Compound & Space group & Case & Method & Remark & Work function [eV] \\
\hline
intermetallic Mg$_{3}$ZnIn$_{2}$ & P4/mmm & (110)-oriented surface, 6.7 Å film & DFT-PBEsol & - & 3.9 \\
intermetallic V$_{3}$Mo & Fm$\bar{3}$m & (110)-oriented surface, 4.2 Å film & DFT-r2SCAN & - & 4.7 \\
NiTi & P21/m & (100) surface, 8.4 Å film & MGGAC & - & 3.2 \\
intermetallic Ti$_{4}$Nb$_{4}$Zn & I4/mmm & (100)-oriented surface, 9.4 Å film & DFT (LDA) & - & 3.2 \\
intermetallic AgCuAu$_{2}$Sn$_{2}$ & Immm & (100)-oriented surface, 7.9 Å film & WC & - & 4.3 \\
ScNiAlN & P4/nmm & (100) surface, 8.3 Å film & DFT-r2SCAN & - & 3.6 \\
intermetallic SrCa$_{3}$Cu$_{4}$ & P3m1 & (11$\bar{2}$0)-oriented surface, 6.2 Å film & HISS & - & 3.2 \\
intermetallic Au$_{5}$Cu & - & (100) thin film, about 10 Å thick, with Pd for the outermost Au & DFT-r2SCAN & - & 4.9 \\
GeSbTe$_{3}$ & P2$_{1}$/m & freestanding sheet, 2 layers & r²SCAN+rVV10 & - & 5.0 \\
Ti2ZrMoC4 & R3m & (11-20) surface, 6.2 Å film & DFT-HSE06 & - & 3.5 \\
Sc$_{6}$SeS$_{5}$ & C2/m & (010)-oriented surface, 11.0 Å film & DFT-PBEsol & - & 3.0 \\
intermetallic HfAu$_{5}$ & C2/m & (100)-oriented surface, 13.2 Å film & DFT-r2SCAN & - & 5.0 \\
Sc$_{2}$PTe$_{2}$ & R$\bar{3}$m & freestanding sheet, 2 layers & DFT (LDA) & doubtful & 5.7 \\
TaNi2Al & Fm-3m & (110) surface, 8.4 Å film & r²SCAN+rVV10 & - & 4.6 \\
manganese cobalt cadmium silicide (MnCoCdSi) & P4mm & (110)-oriented surface, 7.8 Å film & r²SCAN+rVV10 & - & 4.6 \\
hafnium zirconium titanium nitride (HfZr$_{2}$TiN$_{4}$) & P$\bar{6}$m2 & (11$\bar{2}$0)-oriented surface, 7.7 Å film & r²SCAN+SOC & - & 3.8 \\
intermetallic Ba$_{2}$Mg$_{6}$In & C2/m & (100)-oriented surface, 15.9 Å film & DFT-PBEsol & - & 2.7 \\
V5Al4 & I4/mmm & (110) surface, 12.2 Å film & DFT-r2SCAN & - & 4.7 \\
intermetallic Ba$_{2}$Au & I4/mcm & (100)-oriented surface, 11.8 Å film & DFT-PBEsol & - & 2.3 \\
intermetallic NiAu & P4/nmm & (001)-oriented surface, 13.9 Å film & optPBE-vdW & - & 5.2 \\
intermetallic Y$_{2}$ScAu & Imm2 & (010)-oriented surface, 12.7 Å film & DFT-PBEsol & - & 3.5 \\
scandium aluminum nitride (Sc$_{2}$AlN$_{3}$) & P2$_{1}$/m & (100)-oriented surface, 10.6 Å film & DFT-r2SCAN & - & 3.5 \\
Y2Pt4InAl & P-3m1 & (10-10) surface, 11.5 Å film & r²SCAN+SOC & - & 3.7 \\
CuPS & Pnma & (010)-oriented surface, 8.8 Å film & DFT-PBEsol & - & 5.0 \\
intermetallic WCo$_{2}$Ni & I4/mmm & (100)-oriented surface, 9.0 Å film & DFT-HSE06 & - & 4.7 \\
intermetallic Sc$_{3}$Pt$_{2}$Ag$_{3}$ & P$\bar{6}$2m & (10$\bar{1}$0)-oriented surface, 18.8 Å film & r²SCAN+SOC & - & 3.7 \\
SrCu2AsSb & P4/nmm & (100) surface, 8.8 Å film & r²SCAN+SOC & - & 4.1 \\
osmium ruthenium phosphide (OsRuP$_{4}$) & P2/m & (110)-oriented surface, 10.1 Å film & BLYP & - & 4.6 \\
intermetallic Co$_{5}$Ga$_{6}$ & Immm & (001)-oriented surface, 12.0 Å film & DFT-PBEsol & - & 4.8 \\
intermetallic HfCoAl$_{2}$ & Cmcm & (001)-oriented surface, 13.2 Å film & DFT-PBEsol & - & 4.0 \\
intermetallic MgSc$_{2}$Zn & P4/mmm & (110)-oriented surface, 9.4 Å film & DFT-HSE06 & - & 3.6 \\
rubidium platinum arsenide (Rb$_{2}$PtAs$_{2}$) & Cmcm & (100)-oriented surface, 13.2 Å film & DFT-PBEsol & - & 2.2 \\